Task: estimate the LDA on r²SCAN+rVV10 geometries result for Sr(Hf) substitutional point defect at the 180° domain wall with (100) wall plane in FE orthorhombic Pca2_1 HfO2 (with the tetragonal pattern reversed and the polar layers in register, charge -2, defect at (0, 0, 0) of the non-polar parent's cell, one defect per 51 Å² of wall, wall moving with oxygen crossing the cation plane) (remark: not checked against measurements; uncorrected for its images' field, which can attract the wall).
Answer: ΔE‡ of the domain-wall step through the defect, easier direction 0.078 eV, energy barrier for the domain wall to step through the defect in the harder direction 0.303 eV, highest overall energy barrier for domain-wall motion past the defect in the easier direction 0.493 eV and overall migration barrier of the domain wall past the defect in the harder direction 0.552 eV

Q: What does HSE06 on r²SCAN+rVV10 geometries give for Sr_Ba at the 180° domain wall parallel to (100) in the tetragonal phase of BaTiO3 (SrTiO3-clamped a and b axes, net charge 0 on the defect, crystal coordinates (0, 0, 0) in the non-polar parent cell, defect density on the wall 1 per 65 Å², wall moving as a whole flat front) (remark: not checked against measurements; may not be converged with the cell's length)?
A: The ΔE‡ of the domain-wall step through the defect, easier direction is 0.389 eV, the energy barrier for the domain wall to step through the defect in the harder direction is 0.429 eV, the highest overall energy barrier for domain-wall motion past the defect in the easier direction is 0.432 eV, the overall migration barrier of the domain wall past the defect in the harder direction is 0.432 eV and the energy barrier for moving the defect-free domain wall over the same wall area is 0.413 eV.